* α-Co (#194): AM05 lowest Γ-point phonon frequency excluding acoustic modes (imaginary reported as negative) 164.7 cm⁻¹
* CLiNi<sub>3</sub> (#221): PET-OMat-S (machine-learned potential) lowest Γ-point phonon frequency excluding acoustic modes (imaginary reported as negative) 135.3 cm⁻¹